CuSc2InS4 (Cmcm) by r2SCAN+rVV10 -> magnetization M 0.0 μB per atom
ThSiN3 (P21/c) by r2SCAN meta-GGA -> magnetization M 0.0 μB per atom
TmMg3 (R-3m) by DFT (PBE) (remark: 4f moments left out) -> magnetization M 0.0 μB per atom
PdPtAg2Cd4 (P4/mmm) by r2SCAN+rVV10 -> magnetization M 0.0 μB per atom
SrZrF5 (C2/c) by r2SCAN meta-GGA -> magnetization M 0.0 μB per atom
Y13Co4Ni2 (Immm) by r2SCAN meta-GGA -> magnetization M 0.1 μB per atom
RbSrBiF6 (P-6) by r2SCAN meta-GGA -> magnetization M 0.0 μB per atom
Si7O2N7H3 (P1) by r2SCAN meta-GGA -> magnetization M 0.0 μB per atom
huntite CaMg3(CO3)4 by DFT (PBE) -> magnetization M 0.0 μB per atom
Tl3LuV2O8 (P-3m1) by r2SCAN+rVV10 -> magnetization M 0.0 μB per atom
CoMnRh2O6 (R3) by r2SCAN+U -> magnetization M 0.6 μB per atom
Cs2SiS3 (C2/m) by r2SCAN+rVV10 -> magnetization M 0.0 μB per atom